Computed values

crystal  space group  functional  remark  InGaAl2P4–InGaSb2P4 mixing energy (Amm2 endmembers as reference) [meV/atom]
InGaAlSbP4  Pm, no. 6  HSEsol  doubtful: the cell and its end members may not have kept one structure  73.46